Calculated properties

* bare Ru(0001), surface Ru atom (bonded to 9 Ru, and to N of the adsorbate; 0.1 Å above the adsorbate-free surface's top heavy atom) beside intact adsorbed HNMe2, coverage 0.99 per nm²: r2SCAN ΔSCF on r2SCAN+rVV10 geometries (remark: its lab check passed, but had no case like this) Ru 3d5/2 binding energy (referenced to the Fermi level, calibrated to one measured line) 279.83 eV, ΔEB(Ru 3d5/2) relative to the substrate line -0.16 eV, initial-state component of the Ru 3d5/2 binding energy shift with respect to the substrate line -0.14 eV, relaxation contribution to the Ru 3d5/2 chemical shift with respect to the substrate peak -0.02 eV